We ran GGA-PBEsol on TlAlF6 (R-3) and found that its Voigt–Reuss–Hill shear modulus is 27.99 GPa, its Young's modulus (Voigt–Reuss–Hill average) is 64.79 GPa, its C11 is 60.05 GPa, its C12 is -3.81 GPa and its C13 is 29.25 GPa.

When Pb2LaNbO6 (C2/m) is calculated with SevenNet-l3i5+D3(BJ) (machine-learned potential), the bulk modulus B is 101 GPa.